Calculated properties

Crystal	Symmetry	Case	Functional	Remark	Result
Al-doped rutile TiO$_{2}$ with 2 Al replacing Ti and 1 O vacancy per 8 formula units	-	most stable candidate in the search, (101) layer of P1 symmetry locked in plane to the IrO$_{2}$ lattice, rutile prototype axes	PBEsol	not checked against measurements; undoped rutile TiO2 comes out much too soft; includes local shifts around the defects	mean Ti polar displacement ⟨u$_{a}$⟩ 0.043 angstrom; mean polar displacement Δ_Ti along b 0.039 angstrom; mean Ti polar displacement along the c axis 0.046 angstrom; polarization P from ionic displacements and formal charges 13.3 μC/cm2
CHCHCCH* → CHCCHC* + H* on Ir(211)	-	-	rev-vdW-DF2	-	d(C–H) at the transition state for the bond being cleaved 1.57 angstrom; imaginary frequency of the transition state (magnitude, rigid slab) 940 cm^-1; net adsorbate charge at the transition state from Bader analysis -0.66 e; ΔZPE‡ (forward) -0.16 eV
*SiF$_{3}$N(CH$_{3}$)$_{2}$ → *SiF$_{2}$N(CH$_{3}$)$_{2}$ + *F on NiSi$_{2}$(111) (Si-terminated)	-	-	RPBE//rev-vdW-DF2	DFT didn't follow the whole path	transition-state energy relative to the gas-phase reactant 1.25 eV
tetragonal perovskite BaTiO$_{3}$	-	$\mathrm{F_{i}}$	r2SCAN with HSE06 band edges	the perfect host is probably unstable at 0 K; a lower state may be missing	lowest stable charge state -1 e
m-HfO$_{2}$	-	$\mathrm{La_{Hf}}$-$\mathrm{V_{O}}$, charge 0, spin 1/2, on the O site with 3 Hf at a mean 2.08 Å, about C1 symmetry, nucleus: O with 4 Hf at 2.12 to 2.29 Å, 2.12 Å from the atom with the most spin	r2SCAN on HSE06 geometries	-	e²qQ/h for ¹⁷O -0.98 MHz; Voronoi atomic spin population ρ 0.015 electrons
reaction MoF5* + SiH3* → MoF4* + SiH3F* on Si-terminated hexagonal MoSi2(10-11)	-	-	harmonic transition-state theory on r2SCAN+rVV10//rev-vdW-DF2	the same calculation in rev-vdW-DF2 missed its lab check on barriers; the surface itself rearranges; the barrier may be too low, as DFT didn't follow the whole path	log10 of the forward rate coefficient in s⁻¹ per surface site at 200 °C, for unit coverages of the reactants -0.1; log10 of the forward rate coefficient in s⁻¹ per surface site at 300 °C, for unit coverages of the reactants 2.3; log10 of the forward rate coefficient in s⁻¹ per surface site at 400 °C, for unit coverages of the reactants 4.0; log10(k$_{rev}$/s⁻¹) at 300 °C, per site at unit coverages 5.2
one Rh atom on free-standing pristine monolayer 1T-ZrS2	-	-	RPBE on r2SCAN+rVV10 geometries	the same calculation in r2SCAN+rVV10 missed its lab check	binding strength at the deepest site, measured from the isolated atom (positive if bound) 3.97 eV
bare r-TiO$_{2}$(110) (r = rutile)	-	etch step *TiBr + HBr(g) → *TiBr-Br + H (on 1 O) (HBr splitting its H-Br bond; once the site has reacted with 1 HBr), 1.15 nm² surface cell	HSE06-D3(BJ)//r2SCAN+rVV10	not checked against measurements; sensitive to the slab's thickness	pre-reaction adsorption energy, negative for a bound state -0.40 eV
Ag	Fm$\bar{3}$m	free-standing 1.06 nm diameter [100] nanowire, periodic cell of 21 atoms, current parallel to the wire, at 300 K	RPBE on rescaled r2SCAN geometries	not checked against measurements	ballistic conductance 9.76 G₀; G$_{ballistic}$/A 0.813 ×10¹⁵ S/m²; per-area ballistic conductance ratio (G/A)/(G/A)_bulk 0.988; bulk-normalized conductivity (CRTA, same τ as bulk) 0.764
gaseous FeH(CO)4	-	name: tetracarbonylhydridoiron	ωB97X-D3(BJ)	-	ZPE 1.116 eV
two-atom system of uncharged Sb and W in free space	-	state: lowest found, energy reference: free atoms	scalar-relativistic MP2	not checked against measurements	interaction energy at a separation of 0.45 Å 5710.1 eV; interaction energy at a separation of 1 Å 289.5 eV
two-atom system of uncharged Ti and Se in free space	-	state: lowest found, energy reference: free atoms	scalar-relativistic PBE0	not checked against measurements	interaction energy at a separation of 1.2 Å 46.11 eV; interaction energy at a separation of 1.3 Å 29.61 eV; interaction energy at a separation of 1.4 Å 18.31 eV; interaction energy at a separation of 1.5 Å 10.25 eV; interaction energy at a separation of 1.6 Å 4.768 eV; interaction energy at a separation of 1.8 Å -1.335 eV
atomic oxygen adsorbed on molybdenum (110) with (CH$_{3}$)$_{3}$CN preadsorbed at 2.9 per nm²	-	surface cell area 1.75 nm²	r2SCAN+rVV10//rev-vdW-DF2	the same calculation in rev-vdW-DF2 missed its lab check on clean surfaces; the clean surface's cell may differ in width	change in adsorbate binding energy from the clean surface (positive = weakened, negative = strengthened) -0.10 eV
indium arsenide InAs	F$\bar{4}$3m	intrinsic stacking fault on (111), 2% biaxial tensile strain in the plane	HSE06 on r2SCAN geometries	not checked against measurements; the cell has little or no gap	fault energy per unit area 32.6 mJ/m²
organosilica glass (SiCOH) with Si:CH3 = 3:1 (model composition Si$_{30}$C$_{10}$O$_{55}$H$_{30}$)	-	reaction Si-O + HF → Si-F + H-O of one molecule with one Si-O bond, single typical site: bond length 1.62 Å, Si under attack with 4 O neighbors, departing O with 2 Si neighbors and a bond angle of 132°	PBE0-D3(BJ) on r2SCAN+rVV10 geometries	the glass is a bond-switching model; the highest of 2 saddles	calculated E$_{g}$(Γ) at the transition state 7.91 eV
a-Al$_{2}$O$_{3}$ with a surface OH coverage of 7.2 per nm²	-	reaction O-H* + SiMe3Cl → O-SiMe3* + HCl (SiMe3Cl = chlorotrimethylsilane), surface cell area 1.11 nm², p = 10 Pa	transition-state theory on r2SCAN+rVV10	this method missed its lab check on sticking probabilities; a lower path may exist; one patch of a glass that a learned potential made; other bonds change too; the slab has a lower form	log10 of the net turnover frequency in s⁻¹ at 150 °C, neglecting competing reactions 0.9; log10 of the net turnover frequency in s⁻¹ at 250 °C, neglecting competing reactions 0.4; log10 of the net turnover frequency in s⁻¹ at 350 °C, neglecting competing reactions 0.2; log10 of the net turnover frequency in s⁻¹ at 450 °C, neglecting competing reactions 0.0
bare Cu(111)	-	methoxo(methyl)bis(methylcyclopentadienyl)hafnium adsorbed on a full inhibitor layer of aniline (bound by aniline → C6H6N* + ½ H2; 5.4 per nm²), less one molecule per cell,, 1.48 nm² cell, gas at 10 Pa	transition-state theory on r2SCAN+rVV10	not checked against measurements; with estimated vibrations	log10 of the equilibrium fractional coverage by the intact molecule at 250 °C, ignoring reactions -9.8
the gas-phase dissociative ionization e⁻ + GeF4(NCMe) → GeF4 + MeCN⁺ + 2 e⁻	-	NCMe: acetonitrile	r2SCAN-D4//ωB97X-D3(BJ)	not checked against measurements	thermochemical onset at 0 K 12.03 eV
isolated slab with 8 metal-atom layers built from bulk P21/c ZrO$_{2}$ in the ($\bar{1}$01) orientation	-	double-sided H$_{2}$O adsorption, 3 per side per 35 Å² cell	LDA on r2SCAN+rVV10 geometries	the same calculation in r2SCAN+rVV10 missed its lab check	surface formation energy (mean of both faces, relative to the crystal and free H2O at 0 K) -0.67 J/m²; E$_{ads}$ per H$_{2}$O on the clean slab (negative if exothermic) -1.607 eV
gamma-ZrH	-	r2SCAN-relaxed structure	PBEsol	-	⟨v$_{F}$⟩ 4.11 ×10⁵ m/s
Si(100)-(2×1):H with H–Si–Si–H dimers	-	surface Si atom (bonded to H and 2 Si, and to C of the adsorbate; 0.1 Å above the adsorbate-free surface's top heavy atom) beside reacted CO2 (inserted into a surface Si-Si bond), 0.85 nm⁻² coverage	r2SCAN+rVV10	other products may be lower	r(Si-H) 1.49 angstrom; bond length d(Si-Si) 2.35 angstrom; Si–C bond length to the adsorbate 1.94 angstrom
wurtzite AlN co-doped with B (8.33% of cation sites) and La (8.33% of cation sites)	-	σ = 0, single SQS configuration, Al$_{40}$B$_{4}$La$_{4}$N$_{48}$	HSE06	the same calculation in r2SCAN+rVV10 missed its lab check	ε∞ (E ⊥ c) 4.64; electronic contribution-only relative permittivity ε$_{∞}$,33, 3 ∥ c 4.71
Si$_{36}$N$_{22}$C$_{28}$H$_{54}$ model of a-SiCN:H at 39 at% H	-	reaction Si-N + NH3 → Si-NH2 + H-N of one molecule with one Si-N bond, for a single Si–N bond of 1.72 Å chosen as representative, the attacked Si having 3 N and 1 C nearest neighbours and the leaving N having 1 H and 2 Si, at 118° and 128° to the bond	PBE0-D3(BJ) on r2SCAN+rVV10 geometries	the same calculation in r2SCAN+rVV10 missed its lab check on reaction energies; the glass is a bond-switching model; other bonds change too	product-state energy with the free molecule plus empty glass as the zero of energy (negative = more stable) 0.75 eV
low-density amorphous structure of InGaZnO$_{4}$ at 4.75 grams per cubic centimetre	-	O atom (bonded to 2 Ga and 2 Zn; to 1 In, 2 Ga and 1 Zn without the defect; 3.28 Å from the defect) at interstitial H (charge -1; as H on metal; nearest metals In at 1.8 Å, Ga at 2.7 Å, Zn at 2.8 Å, Ga at 3.1 Å and In at 3.3 Å)	r2SCAN	such values missed their lab check; a learned potential made the glass; usually not the lowest form at this charge; the sign means little, as η is near 1	oxygen-17 quadrupolar coupling C_Q 3.17 MHz; η (EFG) 0.94
SiH adlayer on the Si-terminated WSi$_{2}$(112) surface (tetragonal phase)	-	surface cell area 1.24 nm²	optB88-vdW//rev-vdW-DF2	not checked against measurements; the surface itself rearranges; lies above a mixture of thinner and denser layers in rev-vdW-DF2; may be far too high, as forms that rebuild the surface were set aside	mean energy of formation per adsorbate from SiH$_{4}$(g) and H$_{2}$(g) at 7.2 per nm² -0.17 eV
polar orthorhombic (Pca21) Hf0.5Zr0.5O2 with Y on 6.25% of the cation sites and compensating vacancies on 1.56% of the O sites	-	(111) film at -1% biaxial strain, one quasi-random Hf15Zr15Y2O63 cell, single domain, axis 1 the long one and 3 along the polarization as counted from fluorite	LDA	not checked against measurements	piezoelectric stress coefficient e$_{33}$ -1.67 C/m2; piezoelectric stress coefficient e$_{31}$ -0.70 C/m2; piezoelectric stress coefficient e$_{32}$ -1.49 C/m2; piezoelectric stress coefficient e$_{15}$ -0.06 C/m2; piezoelectric stress coefficient e$_{24}$ 0.76 C/m2
gaseous FeF2(CO)2⁺	-	sextet, cation of: dicarbonyldifluoroiron	ωB97X-D3(BJ)	a ground state's spin is unsure	ZPE 0.516 eV; lowest harmonic vibrational frequency 38 cm^-1; maximum harmonic vibrational wavenumber 2376 cm^-1
gaseous SeHEt	-	name: ethylhydridoselenium	B2GP-PLYP-D3(BJ)//ωB97X-D3(BJ)	not checked against measurements	adiabatic IE 8.72 eV
cubic Y$_{2}$O$_{3}$	-	$\mathrm{N_{i}}$	DD-RSH-CAM	a lower state may be missing; the guest may have taken a host atom's site; the host's gap may be too wide; this method missed its lab check	trap level E$_{t}$ − E$_{v}$ (-1/-3) 4.62 eV; trap depth E$_{c}$ − E$_{t}$ (-1/-3) 2.46 eV
calcium cobalt silicide CaCo$_{2}$Si$_{2}$	I4/mmm	-	PBEsol + Boltzmann transport	the same calculation in r2SCAN missed its lab check	phonon-limited electron mean free path at 295 K along the a axis, calculated as ρλ divided by the phonon-limited resistivity 12.4 nm; electron mean free path λ along c at 295 K, from the ρλ product and the phonon-limited resistivity 13.8 nm; current-weighted electron mean free path along the a axis at 295 K 13.4 nm; current-weighted electron mean free path along the c axis at 295 K 14.5 nm
the gas-phase ion-pair formation e⁻ + ZrClBr3 → ZrClBr2⁺ + Br⁻ + e⁻	-	-	B2GP-PLYP-D3(BJ)//ωB97X-D3(BJ)	not checked against measurements	thermochemical onset at 0 K 8.75 eV
the reaction cyclo[C(CCH2)CCHCHCH]* → cyclo[C(CCH)CCHCHCH]* + H* on Ni/Si-terminated NiSi(111)	-	-	harmonic transition-state theory on optB88-vdW//rev-vdW-DF2	the same calculation in rev-vdW-DF2 missed its lab check on barriers	log10 k$_{f}$(200 °C) in s⁻¹ 3.5; log10 k$_{f}$(300 °C) in s⁻¹ 5.3; log10 k$_{f}$(400 °C) in s⁻¹ 6.6; log10(k$_{rev}$/s⁻¹) at 300 °C, per site at unit coverages 0.5